DFT results

PET-MAD-S 1.6 (machine-learned potential) run on GaSc2N3 [Amm2] finished: E_form = -1.50 eV atom⁻¹
DFT-HSE06 run on Ta4NbFe [C2/m] finished: mean atomic volume = 17.1 Å^3/atom
PET-OMat-S (machine-learned potential) run on Ba2Mg6In [P-3m1] finished: E_form = -0.10 eV atom⁻¹
DFT-HSE06 run on Sc2InGa2N5 [C2/m] finished: calculated band gap = 3.32 eV